Computed values

DFT (PBE) predicts that β-KBiS2 (constrained to the TlBiS2 lattice) (remark: doubtful) has a hole mass (harmonic mean over directions) of 1.701 m_e.
MACE-MPA-0 (machine-learned potential) predicts that ordered Sc0.5In0.5N (R-3m) has a formation energy of -0.81 eV/atom.